Simulation summary

compound, space group, functional, remark, result
Bi2ZnCrO6, P1, r2SCAN+U, -, average spin moment m_s per Cr site including the moments it induces 2 μB
InRuF₆ (indium ruthenium fluoride), R3̄, DFT (r2SCAN), -, average spin moment m_s per Ru site including the moments it induces 1 μB
YFeF₆ (yttrium iron fluoride), R3̄, r2SCAN+U, -, average spin moment m_s per Fe site including the moments it induces 5 μB
Li₂CeNiO₄ (lithium cerium nickel oxide), I4̄m2, DFT (r2SCAN), -, average spin moment m_s per Ni site including the moments it induces 1.86 μB
Sr₃CoMn₂O₉ (strontium cobalt manganese oxide), C2/m, DFT (r2SCAN), -, average spin moment m_s per Co site including the moments it induces 4.52 μB; average spin moment m_s per Mn site including the moments it induces 3.22 μB
AuTiF₆ (gold titanium fluoride), C2/m, r2SCAN+U+rVV10, -, average spin moment m_s per Au site including the moments it induces 1 μB
CrPS, P213, DFT (r2SCAN), -, average spin moment m_s per Cr site including the moments it induces 3 μB
CoTe (cobalt telluride), P6₃/mmc, DFT (r2SCAN), "With all its spins parallel, the crystal lies 9.5 meV per spin above this order in r2SCAN, which is far less than in the model. So its spins don't follow the model, and none of these values can be relied on", average spin moment m_s per Co site including the moments it induces 1.42 μB
Tl₂MgMnO₆ (thallium magnesium manganese oxide), R3, DFT (r2SCAN), -, average spin moment m_s per Mn site including the moments it induces 3 μB
intermetallic Ta₂Co₂Au, P4/mbm, DFT (r2SCAN), "With all its spins parallel, the crystal lies 22 meV per spin above this order in r2SCAN, which is far less than in the model. So its spins don't follow the model, and none of these values can be relied on", average spin moment m_s per Co site including the moments it induces 0.72 μB
Ca₃Mn₂O₇ (calcium manganese oxide), Cmcm, DFT (r2SCAN), -, average spin moment m_s per Mn site including the moments it induces 2.93 μB
Y₃MnGaS₇ (yttrium manganese gallium sulfide), P6₃, DFT (r2SCAN), -, average spin moment m_s per Mn site including the moments it induces 4.91 μB
Na₄Y₃MoO₈ (sodium yttrium molybdenum oxide), R3̄m, r2SCAN+U, -, average spin moment m_s per Mo site including the moments it induces 3 μB
BaRh(PO₄)₂, C2/m, DFT (r2SCAN), -, average spin moment m_s per Rh site including the moments it induces 1 μB
SrNiPdO₄ (strontium nickel palladium oxide), Imma, r2SCAN+U, -, average spin moment m_s per Ni site including the moments it induces 2 μB
Ba₂CoTaO₆ (barium cobalt tantalum oxide), Immm, DFT (r2SCAN), -, average spin moment m_s per Co site including the moments it induces 3.92 μB
SrLaMnTaO₆, Pc, r2SCAN+U, -, average spin moment m_s per Mn site including the moments it induces 5 μB
C₂H₇GdO₈S, P1̄, r2SCAN+rVV10, -, average spin moment m_s per Gd site including the moments it induces 7 μB
Ag₂VF₆ (silver vanadium fluoride), P2₁/c, r2SCAN+U, -, average spin moment m_s per V site including the moments it induces 1 μB
Y₂IrO₆ (yttrium iridium oxide), P2₁/c, DFT (r2SCAN), -, average spin moment m_s per Ir site including the moments it induces 2.86 μB
CsGdNiO₃ (cesium gadolinium nickel oxide), Cmcm, r2SCAN+U, -, average spin moment m_s per Gd site including the moments it induces 7 μB; average spin moment m_s per Ni site including the moments it induces 2 μB
K₃MgNi₂F₉ (potassium magnesium nickel fluoride), P3̄m1, r2SCAN+U, -, average spin moment m_s per Ni site including the moments it induces 2 μB
Cu₂UO₂(PO₄)₂, C2/m, r2SCAN+U, -, average spin moment m_s per Cu site including the moments it induces 1 μB
Ca₃MnBr₈ (calcium manganese bromide), R3̄m, r2SCAN+U+rVV10, -, average spin moment m_s per Mn site including the moments it induces 5 μB
Fe₂(C₂O₄)(HPO₄)₂·2H₂O, P1̄, r2SCAN+U+rVV10, -, average spin moment m_s per Fe site including the moments it induces 5 μB
FeN, F-43m, DFT (r2SCAN), "With all its spins parallel, the crystal lies 261 meV per spin above this order in r2SCAN, which is far less than in the model. So its spins don't follow the model, and none of these values can be relied on", average spin moment m_s per Fe site including the moments it induces 3.79 μB
MgAuF₆ (magnesium gold fluoride), C2/c, DFT (r2SCAN), -, average spin moment m_s per Au site including the moments it induces 1 μB
Sr₂Cu(AsO₄)₂, C2/m, r2SCAN+U, -, average spin moment m_s per Cu site including the moments it induces 1 μB
intermetallic VCr, Imma, DFT (r2SCAN), "With all its spins parallel, the crystal lies 9.5 meV per spin above this order in r2SCAN, which is far less than in the model. So its spins don't follow the model, and none of these values can be relied on", average spin moment m_s per V site including the moments it induces 0.99 μB; average spin moment m_s per Cr site including the moments it induces 1.54 μB
Ca₂Mn₂Si₂C, C2/m, DFT (r2SCAN), -, average spin moment m_s per Mn site including the moments it induces 2.53 μB
Ba₂PrRuO₆ (barium praseodymium ruthenium oxide), Fm3̄m, DFT (r2SCAN), -, average spin moment m_s per Ru site including the moments it induces 2.9 μB
K₂Fe(SO₄)₂·2H₂O, P1̄, r2SCAN+U, -, average spin moment m_s per Fe site including the moments it induces 4 μB